First-principles data

compound; space group; system; theory; remark; result
reaction Al(CH3CH(CH2)CH3)2(dmap)* → Al(CH3CH(CH2)CH3)(dmap)* + CH3CH(CH2)CH3* on Al-terminated Ni2Al3(10-11); -; dmap: 1-dimethylamino-2-propoxide; optB88-vdW//rev-vdW-DF2; this method puts whole depositions too far uphill; reaction energy (each species adsorbed separately) -0.76 eV
amorphous In-Ga-Zn-O (In:Ga:Zn = 1:2:1); -; "O atom (bonded to 2 Ga and 1 Zn; 3.34 Å from the defect) at interstitial H (charge +1; as a hydroxyl; nearest metals Ga at 2.5 Å, Ga at 2.5 Å, Zn at 2.9 Å, In at 3.0 Å and In at 3.9 Å)"; HSE06 on r2SCAN geometries; "such values missed their lab check; a learned potential made the glass; the sign means little, as η is near 1"; quadrupole coupling C_Q of ¹⁷O -5.24 MHz
β-gallium oxide; C2/m; Ta at the Ga position (TaGa), charge +1, spin 1/2, on the Ga site with 6 O at a mean 2.00 Å, about Cs symmetry, nucleus: O with 2 Ga at 1.85 to 1.97 Å and 1 Ta at 2.01 Å, 2.01 Å from the atom with the most spin, mean of 2 alike; DD-PBE0 on HSE06 geometries; "sensitive to the k-mesh; the sign means little, as η is near 1"; quadrupole coupling eQVzz/h of ¹⁷O -3.16 MHz
hydroxylated α-Al2O3(0001) (15.3 bridging OH nm⁻²); -; reaction O-H* + Sn(tBu)(NMe2)3 → O-Sn(tBu)(NMe2)2* + HNMe2 (first ligand exchange), slab area 1.37 nm² per cell; r2SCAN+rVV10; not checked against measurements; "adsorption energy before reaction (negative if bound) -1.17 eV; reaction energy (from the separated reactants to the separated products, at the best site found) -1.38 eV; reaction energy (from the separated reactants to the adsorbed products, before desorption) -0.27 eV"
ZnInGaO4 (indium gallium zinc oxide); R3m; Ca at the Ga position (CaGa), under the most favourable growth conditions for the dopant, Δμ_Ca = -5.47 eV and Δμ_Ga = -3.76 eV relative to the elemental phases; r2SCAN with HSE06 band edges; "not converged with the cell's size; not checked against measurements"; formation energy with Fermi level at valence band top (charge +1) 2.46 eV
P-4m2 phase of Si3Ge with arsenic substituted for 0.521% of its silicon atoms (1.9×10²⁰ dopants per cm³); -; ordered-alloy crystal, periodically repeated neutral dopant, C2v site next to 2 Si and 2 Ge, fixed undoped r2SCAN cell, no spin–orbit coupling; LAK on r2SCAN geometries; "not checked against measurements; another form is close in energy, and other methods may prefer it; the sampled k-points may miss some valleys"; Fermi level above the conduction band edge (undoped host with as many electrons in jellium) 0.200 eV
reactant complex (RC) for the ligand-exchange reaction WHBr4 + BH3 → WH2Br3 + BH2Br in the gas phase; -; multiplicity: doublet; PBE0-D3(BJ)//ωB97X-D3(BJ) (ωB97X-V for some structures); "not checked against measurements; strong spin-orbit coupling is left out"; enthalpy at 298 K relative to the separated reactants -112.9 kJ/mol
zinc-blende GeSi; F-43m; Ag at the Si position (AgSi), an ordered alloy, charge 0, spin 1/2, about Cs symmetry, nucleus: Si with 4 Ge at 2.36 to 2.40 Å, 4.78 Å from the atom with the most spin; HSE; "not the lowest state that a search found; not HSE06's ground state; may be spin-contaminated; sensitive to the k-mesh; rough, as it's sensitive to the k-mesh; the isotropic part lacks core polarization"; "isotropic ²⁹Si hyperfine coupling a 15.4 MHz; axial ²⁹Si hyperfine coupling b (A∥ = a + 2b) 3.06 MHz"